formula  space group  method  result
NiZrSi2  Cmcm, #63  RPA@r²SCAN  E_form -0.68 eV per atom
ordered Zr0.5Ti0.5MoSi  Pmn2_1, #31  PBEsol  wavenumber of the lowest-lying optical phonon at the Brillouin zone centre (negative if imaginary) 128.9 cm-1